Simulation summary

We ran r2SCAN on an O atom (bonded to 2 In and 1 Ga; 2.93 Å from the defect) at an O vacancy holding one H (charge +1; as H on metal; the missing O was bonded to 3 In and 1 Ga; nearest metals In at 2.0 Å, Ga at 2.0 Å, In at 2.7 Å, In at 3.3 Å and Ga at 3.6 Å) in amorphous 2:1:1 indium-gallium-zinc oxide (remark: not checked against measurements; a learned potential made the glass; without the cell's charged background, about 0.2 eV higher per unit of positive charge; with the core hole its sign may differ) and found that its initial-state O 1s binding-energy shift (relative to its element's mean in the defect-free film) is -0.11 eV and its initial-state O 1s binding-energy shift (relative to the same atom without the defect) is 0.04 eV.
When Be/Ge co-substituted wurtzite AlN with cation-site fractions of 8.33% Be and 8.33% Ge (0 GPa, Al40Be4Ge4N48 quasirandom supercell, single configuration, one polar domain) is calculated with r2SCAN (remark: the same calculation in r2SCAN+rVV10 missed its lab check), the piezoelectric constant d33 is 4.6 pm/V, the piezoelectric constant d31 is -1.8 pm/V, the piezoelectric constant d15 is -2.1 pm/V and the piezoelectric constant d33,f of a clamped film (along c) is 3.58 pm/V.
We ran PBE0-D3(BJ)/SMD//B3LYP-D4 with no outer waters on the aqueous half-reaction [MoO2F3(H2O)]⁻ + H⁺ + e⁻ ⇌ [MoOF3(OH)(H2O)]⁻ (remark: the same calculation in ωB97M-V/SMD missed its lab check; the method's mean absolute error on like measurements is 0.38 V) and found that its standard reduction potential vs SHE is 0.21 V.
When the reaction [C4H9S]* + Hf(NMe2)4 → NMe2* + [C4H9S]Hf(NMe2)3 (Hf(NMe2)4 = tetrakis(dimethylamido)hafnium) at a full inhibitor layer of butanethiol (bound by BuSH → C4H9S* + ½ H2; 5.7 per nm²), less one molecule per cell, on Ru(0001) (clean surface) (1.57 nm² slab cell, gas phase at 10 Pa) is calculated with transition-state theory on optB88-vdW//r2SCAN+rVV10 (remark: not checked against measurements; from a constrained structure, not a true saddle; the final products' energy is unknown; with estimated vibrations), the log10 of the net rate per site in s⁻¹, ignoring competing reactions (150 °C) is -53.1, the log10 of the net rate per site in s⁻¹, ignoring competing reactions (250 °C) is -44.2 and the log10 of the net rate per site in s⁻¹, ignoring competing reactions (350 °C) is -38.2.
When Na_{Sn} in rutile tin dioxide is calculated with r2SCAN (remark: the spin is unsure), the unpaired electrons (charge 0) is 1, the unpaired electrons (charge -1) is 2, the unpaired electrons (charge -2) is 1, the unpaired electrons (charge -3) is 0.0, the local moment on the Na atom (charge 0, in its PAW sphere) is 0.00 μB and the local moment on the Na atom (charge -1, in its PAW sphere) is 0.00 μB.
We ran ωB97M-V//ωB97X-D3(BJ) on the gas-phase dissociative electron attachment e⁻ + SiCl3(NMe2) → SiCl3⁻ + NMe2 (remark: not checked against measurements) and found that its thermochemical threshold energy at 0 K is 1.19 eV.
When Co_3 adsorbed on a 2D h-BN monolayer (lowest-energy structure lying parallel to the surface) is calculated with r2SCAN+rVV10, the shortest Co-Co distance within the cluster is 2.22 Å, the shortest distance to a surface N atom is 2.04 Å, the net Bader charge on the cluster is 0.45 e, the net Hirshfeld spin moment on the cluster is 5.4 μB and the adhesion energy against the free cluster frozen in this shape (positive if bound) is 0.89 eV.
When the breaking of the Si-N bond in a cluster model of SiCN, Si(NH2)3-NHCH3, by HF with H3O⁺ participation in the aqueous phase (associative reaction path, 1 M etchant as a preformed complex, 3 added explicit waters) is calculated with ωB97M-V/SMD//B3LYP-D4 (remark: this method missed its lab check), the electronic energy of the reactant complex relative to the separated reactants is -128.6 kJ/mol, the electronic energy of the first transition state relative to the separated reactants (Si-O forms) is -111.0 kJ/mol, the electronic energy of the first intermediate relative to the separated reactants (adduct) is -168.2 kJ/mol, the electronic energy of the second transition state relative to the separated reactants (3 H transfers) is -145.3 kJ/mol, the electronic energy of the second intermediate relative to the separated reactants (adduct) is -188.6 kJ/mol and the electronic energy of the third transition state relative to the separated reactants (2 H transfers) is -170.3 kJ/mol.
We ran HSE06 on r2SCAN geometries on an In atom (with a share of the trapped electrons; neighbours O at 2.13, 2.20, 2.29 and 2.33 Å; nearest metal Zn at 2.66 Å; 1.62 Å from the defect) at an O vacancy (charge 0; the missing O was bonded to 1 In, 2 Ga and 1 Zn; nearest metals In at 1.6 Å, Zn at 2.0 Å, Ga at 2.3 Å, Ga at 2.5 Å and Ga at 2.8 Å) in amorphous InGaZnO4 (a-InGaZnO4) (remark: such values missed their lab check, which had only other elements; a learned potential made the glass) and found that its quadrupole coupling C_Q of ¹¹⁵In is -158 MHz and its field-gradient asymmetry η is 0.49.
When the gas-phase dissociation RuCp(SiH3)(CO)2⁻ → Ru(SiH3)(CO)2⁻ + Cp is calculated with ωB97M-V//ωB97X-D3(BJ) (remark: not checked against measurements), the dissociation energy at 0 K is 3.02 eV.
When β-Si3N4(0001) with 6.0 OH and 6.0 NH per nm², after replacing 0.7 OH per nm² by F (surface area of 1.50 nm² per cell) is calculated with r2SCAN+rVV10 (remark: from a provisional projection; the starting surface has a lower form), the mean F-Si ICOHP (added F bonded to 1 Si) is -8.71 eV and the mean F-Si bond order ICOBI (added F bonded to 1 Si) is 0.64.
We ran transition-state theory on r2SCAN+rVV10 (no better than guessing on published processes) on the initial uptake of bis(ethylcyclopentadienyl)ruthenium after the inhibitor acetylacetone (enol) (100 Pa; a full layer wherever it stays) on bare (0001)-oriented Ru relative to (0001)-oriented β-Si3N4 with surface group densities of 6.0 nm⁻² for OH and 6.0 nm⁻² for NH (precursor pressure at the surface 10 Pa) (remark: this method missed its lab check on sticking probabilities; first steps on ideal surfaces, not a film's selectivity; the slab has a lower form; this approach missed its lab check on selectivity; uptake on Ru(0001) is rough) and found that its log10 of the uptake rate on Ru(0001) over that on hydroxylated Si3N4 (150 °C) is 19.9, its log10 of the uptake rate on Ru(0001) over that on hydroxylated Si3N4 (250 °C) is 14.8 and its log10 of the uptake rate on Ru(0001) over that on hydroxylated Si3N4 (350 °C) is 11.4.
When the reaction [C4H9O3P]H* + Ru(EtCp)2 → [C4H9O3P]Ru(EtCp)* + EtCpH (Ru(EtCp)2 = bis(ethylcyclopentadienyl)ruthenium) at a full inhibitor layer of butylphosphonic acid (bound by BuPO3H2 + H* → PC4H10O3* + H2; 5.1 per nm²), less one molecule per cell, on Si(100)-(2×1) with two H per dimer, one on each dimer atom (A = 1.18 nm² per cell) is calculated with rev-vdW-DF2//r2SCAN+rVV10 (remark: not checked against measurements; a higher saddle may lie on the way), the transition-state energy (relative to the separated reactants) is 3.42 eV and the activation barrier (from the adsorbed state) is 4.09 eV.
When Sc(CH3NC(CH3)NCH2)(Me-amd)2 adsorbed on Al/Sc-terminated Al3Sc(111) (Me-amd: N,N'-dimethylacetamidinate) is calculated with r2SCAN+rVV10//rev-vdW-DF2 (remark: the same calculation in rev-vdW-DF2 missed its lab check), the formation energy (against Sc(s), CH4(g), NH3(g) and H2(g)) is 9.15 eV.
When gaseous GaCl3(OH2) is calculated with PBE0-D3(BJ), the dipole moment is 4.38 D, the HOMO energy is -8.92 eV, the calculated HOMO-LUMO gap is 7.46 eV, the zero-point energy is 76.8 kJ/mol, the standard entropy at 298 K is 388 J/(mol K) and the harmonic wavenumber of the strongest infrared band is 546 cm-1.
We ran scalar-relativistic r2SCAN on an isolated pair of neutral Y and I atoms (lowest electronic state found, spin-unrestricted) (remark: spin-contaminated, so the true ground state's may differ) and found that its net number of unpaired spins (1.3 Å apart) is 2 and its net number of unpaired spins (1.4 Å apart) is 2.
When B_{i} in m-hafnia (charge +2, spin 1/2, about C1 symmetry, nucleus: O with 1 B at 1.44 Å and 3 Hf at 2.20 to 2.31 Å, 1.44 Å from the atom with the most spin) is calculated with PBEsol on HSE06 geometries (remark: this charge is never the stable one), the isotropic ¹⁷O hyperfine coupling a is -13.3 MHz, the axial ¹⁷O hyperfine coupling b (A∥ = a + 2b) is -5.47 MHz and the net spin on the atom (in its Voronoi cell) is 0.039 electrons.
When the reaction NH3(g) → NH2* + H* (dissociative adsorption) at the two atoms of one dimer (bare Ge and bare Ge) on bare Ge(001)-2×1 surface (A = 2.56 nm² per surface cell) is calculated with r2SCAN+rVV10 (remark: not checked against measurements), the adsorption energy before reaction (negative if bound) is -1.20 eV and the reaction energy (from the separated reactants to the product) is -1.01 eV.
When the reaction In(OH)3(g) → In(OH)2(g) + OH(g) is calculated with CCSD(T)//ωB97X-D3(BJ) (remark: not checked against measurements), the bond dissociation energy at 0 K is 3.61 eV.
We ran ωB97M-V/SMD//B3LYP-D4 with no outer waters on the aqueous conversion of [Pb(C6H4O2)(H2O)2] (distorted seesaw, singlet, ligand bound by 2 phenolic O) to [Pb(C6H4O2)(H2O)] (trigonal pyramidal, singlet, ligand bound by 2 phenolic O) (balanced by liquid water; ligand, in any protonation state: catecholate) (remark: not checked against measurements) and found that its standard Gibbs energy change at 25 °C is -5.6 kJ/mol.
When a lone Ir adatom on 1.5% biaxially compressed Cu(111) is calculated with r2SCAN+rVV10, the distance to the nearest Cu atom (at the easiest hop's saddle) is 2.36 Å, the height above the clean surface's outermost atom (at the easiest hop's saddle) is 1.82 Å, the Bader charge (at the easiest hop's saddle) is -0.37 e and the magnitude of its Hirshfeld spin moment (at the easiest hop's saddle) is 1.17 μB.
When the oxidative addition reaction Rh(CH2CHCH2)(CO)2 + NH3 → RhH(CH2CHCH2)(NH2)(CO)2 in the gas phase is calculated with PW6B95-D3(BJ)//ωB97X-D3(BJ) (remark: the same calculation in ωB97M-V missed its lab check on transition metals' reaction enthalpies; a species has a lower, rearranged form), the reaction enthalpy at 298 K is 130.9 kJ/mol.
When the gas-phase reaction AlH2(NiPr2) → AlH3 + iPrN=CMe2 is calculated with r2SCAN-D4//PBE0-D3(BJ) (remark: not checked against measurements; the saddle lies below the separated products), the activation enthalpy at 298 K (one step) is 105.5 kJ/mol.
We ran B3LYP-D4/C-PCM on the second transition state in the aqueous oxidation of the Si-Ge bond of Si(OH)3-GeH3 (a cluster model of SiGe) by H2O2 (3 further explicit waters, etchant at 1 mol/L, multistep oxidation; at this point: Ge-O forms, Si-Ge breaks, O-O breaks and 2 H transfers) and found that its Si-Ge distance (bond to the leaving group) is 2.562 Å and its magnitude of the imaginary frequency is 352 cm-1.